Computed values

FeCaC [P4/nmm], (1 0 1) surface plane, 12.6 Å slab
functional: optB86b-vdW
work function: 3.9 eV

TiHf3C3N [Amm2]
functional: WC
density of states within about 0.4 eV of the Fermi level: 0.208 states/eV per atom

Sn2HfS2Se4, neutral vacancy on the S sublattice in a sheet, supercell size: 27 atoms
functional: DFT-PBEsol
remark: doubtful
electron affinity: 5.3 eV

BiIrTh [F-43m], (1 1 0) surface plane, 12.0 Å slab
functional: mTASK
work function: 3.0 eV